gas-phase dissociative ionization e⁻ + SnMe2(SiH3) → SnMe2⁺ + SiH3 + 2 e⁻ by B2GP-PLYP-D3(BJ)//ωB97X-D3(BJ) (remark: not checked against measurements) => thermochemical threshold at 0 K 9.28 eV
gas-phase dissociative electron attachment e⁻ + GeMe3(NHtBu) → GeMe2(NHtBu)⁻ + CH3 by r2SCAN-D4//ωB97X-D3(BJ) (remark: not checked against measurements) => thermochemical threshold at 0 K 1.76 eV
the gas-phase dissociative electron attachment e⁻ + SnH(CF3) → SnH + CF3⁻ by r2SCAN-D4//ωB97X-D3(BJ) (remark: not checked against measurements) => thermochemical threshold at 0 K 0.66 eV
gas-phase dissociative ionization e⁻ + SiMeF → SiF⁺ + CH3 + 2 e⁻ by r2SCAN-D4//ωB97X-D3(BJ) (remark: not checked against measurements) => thermochemical threshold at 0 K 10.56 eV
gas-phase dissociative electron attachment e⁻ + Ni(CO)(N2) → Ni(N2)⁻ (as loosely held pieces) + CO by CCSD(T)//ωB97X-D3(BJ) (remark: not checked against measurements; some of this molecule's thresholds have a large triples correction) => thermochemical threshold at 0 K 1.97 eV
dissociative electron attachment to gas-phase TeOCl2 yielding TeOCl⁻ + Cl by PBE0-D3(BJ)//ωB97X-D3(BJ) (remark: not checked against measurements; a ground state's spin is unsure) => thermochemical threshold at 0 K 0.50 eV
H⁻ formation from gaseous Mo(O)H by electron-induced ion-pair dissociation, leaving MoO⁺ by ωB97M-V//ωB97X-D3(BJ) (remark: not checked against measurements; a ground state's spin is unsure) => thermochemical threshold at 0 K 9.77 eV
gas-phase dissociative electron attachment e⁻ + SnH2(NMe2) → SnH(NMe2)⁻ + H by r2SCAN-D4//ωB97X-D3(BJ) (remark: not checked against measurements) => thermochemical threshold at 0 K 0.89 eV